First-principles data

r2SCAN with HSE06 band edges predicts that Cr_W in YWN3 (C2/c, no. 15) has a trap level Et − Ev (0/−) of 2.30 eV, a trap depth Ec − Et (0/−) of 1.07 eV, a trap level Et − Ev (−/2−) of 2.78 eV and a trap depth Ec − Et (−/2−) of 0.59 eV.

DD-RSH-CAM predicts that Sn on Te's site in TeO2 (Fdd2) (remark: further charges may be stable) has a trap level Et − Ev (0/−) of 3.12 eV, a trap depth Ec − Et (0/−) of 2.37 eV, a trap level Et − Ev (−/2−) of 3.17 eV and a trap depth Ec − Et (−/2−) of 2.32 eV.

RPA+ on r2SCAN's orbitals gives C migration by the interstitial mechanism in WSe2 (bulk 2H, charge 0) (remark: this method missed its lab check) a migration energy within the (0 0 1) plane of 1.75 eV.

r2SCAN with HSE06 band edges gives a vanadium self-interstitial in indium vanadate-V (remark: further charges may be stable) a trap level Et − Ev (2+/+) of 2.29 eV and a trap depth Ec − Et (2+/+) of 0.75 eV.

DFT-r2SCAN predicts that the (0001) surface plane of MgB9N (R-3m, no. 166) (outermost layer Mg, subsurface 3 B, from the bulk band edges) has an electron affinity (EA) of 3.40 eV.

DFT-HSE06 gives B diffusing interstitially in 4H-silicon carbide (q=+3) a migration barrier within the (0 0 1) plane of 1.50 eV.

DFT-r2SCAN gives the (001) surface plane of Y4Co4Ga (C2/m, no. 12) (outermost layer YCo, subsurface Y) a site-projected magnetic moment of the outermost Co atoms of 1.52 μB.

DFT-r2SCAN gives the (001) surface plane of BaCuP2O7 (P-1, no. 2) (outermost layer BaO, subsurface PO2) a site-projected magnetic moment of the outermost Cu atoms of 0.71 μB.

r2SCAN+U gives a statistically disordered mixed crystal of YTi0.5V0.5O3 (Pnma, no. 62) a heat of mixing of -6.8 meV/atom, an enthalpic interaction parameter of -0.137 eV per shared site, a total spin moment per atom of 0.30 μ_B/atom, a density of 5.39 g/cc and a unit-cell volume increase over the Vegard value of 0.2 %.

r2SCAN+rVV10 gives the (011) surface plane of Tb6CoTe2 (Pmc21, no. 26) (outermost layer Tb, subsurface Tb and 2 Te) an electron work function of 3.19 eV.

r2SCAN with HSE06 band edges gives O_P in Cu4SnP10 (R3m, no. 160) (site 9b at 0.16 0.84 0.83) (remark: further charges may be stable) a trap level Et − Ev (+/−) of 0.88 eV and a trap depth Ec − Et (+/−) of 0.17 eV.

DFT-r2SCAN predicts that the (110) surface plane of Ti6Ru7Al16 (Fm-3m, no. 225) (outermost layer 2 Al, subsurface 2 Ti, 2 Al and 4 Ru) has an electron work function of 4.33 eV.